DFT results

With PBEsol, we obtain for MgPt5 [Cmmm] (compare: elements) a GGA-PBEsol bandgap Eg of 0.00 eV. Calculations on I4LiMn [P21/c] with r²SCAN+rVV10 yield a weighted surface energy of the Wulff shape of 0.19 J/m2, a Wulff area ratio A_{hkl}/A_total for the dominant form of 43 %, a flatness of the Wulff polyhedron of 1.25, an elongation of the Wulff polyhedron of 1.67, a sphericity Ψ of the equilibrium particle shape of 0.88 and a formation energy E_f of 5 nm NPs of -0.766 eV/atom. Calculations on Ag8Hg8MnSb7Se16 [P1] with r²SCAN+rVV10 yield a bulk modulus of 22 GPa. Calculations on Au2Nb [P6/mmm] with r2SCAN yield a formation enthalpy of -0.17 eV/atom. Calculations on the (100) face of half-Heusler HfRuSb with r2SCAN yield a work function Φ of 3.70 eV. With r²SCAN+U, we obtain for Ga8O24SbV7 [C2/m] a mass density of 5.58 g/cm3, a signed distance to the hull of all other phases (positive above) of 86 meV per atom and a density of states at the Fermi level of 0.07 per eV per atom. Calculations on the (011) surface of InGaSnO5 [Pnma] with r2SCAN yield an ionization potential (IP) of 6.60 eV. With r2SCAN, we obtain for Mn3N4 [Pnma] a maximum atomic magnetic moment μ_max of 2.59 Bohr magnetons, a saturation magnetization of 0.00 T, an absolute value of the spin polarization at EF of 0.00 % and an energetic preference for ferromagnetism over the lowest-lying alternative ordering of -94 meV per magnetic atom.